Simulation summary

Calculations on the band of the bend of OH bonded to Si (mixed with the Si-O stretch of OH bonded to Si; motion of the slab's own bonds; the lower in wavenumber of 2 such; one mode per cell) at the reacting site before the step O-SiMe3* + HfCl4 → O-HfCl3* + SiMe3Cl (earlier: SiMe3(NMe2) binds at O-H and loses NMe2 as HNMe2) on hydroxylated (101) face of α-cristobalite SiO2 with 4.9 OH nm⁻² present as single silanols (1.6 nm² cell) with r2SCAN+rVV10 (remark: not checked against measurements) yield an IR intensity per cell from the dynamic dipole normal to the surface of 0.4 km/mol.